Computed values

Q: What does HSE06@PBE give for 2H-MoS$_2$?
A: The computed width of the largest electronic gap close to E$_F$ is 1.407 eV and the computed energy gap between occupied and unoccupied states is 1.407 eV.